Simulation summary

1. Ti₂CGe MAX phase, Si replacing C, dopant: Si, 25%: r²SCAN lattice constant a 3.076 Å, cell length c 13.68 Å, avg. dopant–NN distance (6 neighbors) 2.647 Å, relative change in volume per atom 5.139 %